Simulation summary

Task: estimate the r2SCAN+rVV10 result for Pt(MeCp)Me3 adsorbed on amorphous HfO2 with 6.7 F per nm² (molecular adsorption, coverage 0.84 nm⁻²) (remark: one small patch, and a learned potential made the glass; the surface is metastable, as it has a lower form).
Answer: shortest bond from adsorbate C to surface Hf 2.94 Å, largest change in Pt-C bond length on adsorption 0.045 Å and largest change in C-C bond length on adsorption 0.020 Å